DFT results

Q: What does r2SCAN meta-GGA give for the (0 0 1) SrTb2Se4 surface [Pnma]?
A: The specific surface energy is 0.58 J/m2.

Task: estimate the r2SCAN+rVV10 result for the (1 1 1) AlV3O9 surface [C2/c] (remark: perhaps lowered by a distortion).
Answer: specific surface energy 0.77 J/m2

Task: estimate the r2SCAN meta-GGA result for the (010) surface of YNiIn2 [Cmcm] (no spin).
Answer: specific surface energy 1.11 J/m2

Q: What does r2SCAN+U+rVV10 give for the (2 0 1) Nd4Cu2O7 surface [C2/m] (remark: may be polar)?
A: The specific surface energy is 1.44 J/m2.

Task: estimate the r2SCAN meta-GGA result for the (1 0 1) Pr2Cu7Al3 surface [P2/m].
Answer: specific surface energy 1.43 J/m2

Q: What does r2SCAN meta-GGA give for the (1 1 -1) Ca3MoO6 surface [P21/c]?
A: The specific surface energy is 1.09 J/m2.

Task: estimate the r2SCAN meta-GGA result for the (101) surface of RbSr2BiO5 [Immm].
Answer: specific surface energy 0.74 J/m2

Q: What does r2SCAN meta-GGA give for the (11-21) Nb2Ni3Ga surface [P63/mmc]?
A: The specific surface energy is 2.45 J/m2.

Q: What does r2SCAN meta-GGA give for the (211) surface of B2 ScPt [Pm-3m]?
A: The specific surface energy is 1.40 J/m2.

Task: estimate the r2SCAN meta-GGA result for the (1 0 0) Sc3ReO surface [C2/m].
Answer: specific surface energy 1.39 J/m2

Q: What does r2SCAN+rVV10 give for the (10-11) HgAlSbTe surface [R3m]?
A: The specific surface energy is 0.58 J/m2.

Task: estimate the r2SCAN meta-GGA result for the (21-30) ordered Hf0.125Zr0.875 surface [P-6m2].
Answer: specific surface energy 1.84 J/m2

Task: estimate the r2SCAN meta-GGA result for the (1 1 0) sulvanite-type copper tantalum telluride surface.
Answer: specific surface energy 0.53 J/m2

Task: estimate the r2SCAN meta-GGA result for the (1 0 0) ThFe4Al8 surface [I4/mmm].
Answer: specific surface energy 1.63 J/m2

Task: estimate the r2SCAN meta-GGA result for the (0 0 1) face of sodium hexafluorogallate (Na3GaF6) [P21/c].
Answer: specific surface energy 0.57 J/m2

Q: What does r2SCAN+rVV10 give for the (0001) Au4InSb3 surface [P-6m2]?
A: The specific surface energy is 0.57 J/m2.

Task: estimate the r2SCAN+U result for the (01-12) Mg3WO6 surface [R-3].
Answer: specific surface energy 1.18 J/m2

Q: What does r2SCAN meta-GGA give for the (1 1 4) face of zinc tin antimonide (ZnSnSb2) [I-42d] (remark: may be polar)?
A: The specific surface energy is 0.61 J/m2.

Task: estimate the r2SCAN meta-GGA result for the (10-17) surface of Sc2SbTe [R-3m].
Answer: specific surface energy 0.63 J/m2

Task: estimate the r2SCAN meta-GGA result for the (1 1 1) Li2BaMg10 surface [Fmmm].
Answer: specific surface energy 0.63 J/m2

Q: What does r2SCAN meta-GGA give for the (301) surface of Sc3AuO [I4/mcm]?
A: The specific surface energy is 1.67 J/m2.

Q: What does r2SCAN meta-GGA give for the (1 0 2) MgAl2GeN4 surface [I-42m]?
A: The specific surface energy is 2.26 J/m2.

Task: estimate the r2SCAN meta-GGA result for the (10-12) TlFeMo2O8 surface [P-3m1] (remark: perhaps lowered by a distortion).
Answer: specific surface energy 0.26 J/m2

Task: estimate the r2SCAN meta-GGA result for the (1 3 0) Ta7Mo5 surface [Cmmm].
Answer: specific surface energy 2.82 J/m2

Task: estimate the r2SCAN meta-GGA result for the (3 1 0) Na3LaO3 surface [Pm-3m].
Answer: specific surface energy 0.73 J/m2

Q: What does r2SCAN meta-GGA give for the (1 1 -1) Ti3Ni4P4 surface [Pm] (no spin)?
A: The specific surface energy is 1.80 J/m2.

Task: estimate the r2SCAN+rVV10 result for the (0 0 1) MgHg2ZnTe4 surface [I-4].
Answer: specific surface energy 0.36 J/m2

Q: What does r2SCAN+rVV10 give for the (1 0 0) face of osarsite (OsAsS) [P21/c]?
A: The specific surface energy is 1.79 J/m2.

Q: What does r2SCAN+rVV10 give for the (01-15) 9R elemental lithium surface [R-3m]?
A: The specific surface energy is 0.53 J/m2.

Q: What does GGA-PBEsol give for the (1 0 0) ZrTa3N4 surface [Pm-3m]?
A: The specific surface energy is 1.40 J/m2.

Q: What does r2SCAN+rVV10 give for the (2 1 -1) Cu2ZnSnTe2Se2 surface [P1] (remark: may be polar)?
A: The specific surface energy is 0.52 J/m2.

Q: What does r2SCAN+rVV10 give for the (112) surface of PdInSn2 [P4/mmm] (remark: perhaps lowered by a distortion)?
A: The specific surface energy is 0.13 J/m2.